Simulation summary

MoS2, sheet
functional: HSE
ionization energy: 6.40 eV

orthorhombic ordered Mg₀.₂₅Cd₀.₇₅S in Amm2, no. 38, uniaxial strain ∥ [001]: -1.5%
functional: PET-OMat-S (machine-learned potential)
volume: 25.3 Å³ per atom